Calculated properties

Calculations on BaGa₂Si₂O₈ (C2/c) with HSE06 yield a low-frequency dielectric constant of 8.0. In experiments on BaGa2Si2O8 (phase not stated), the static permittivity is 7.6 (ceramic, at microwave frequency).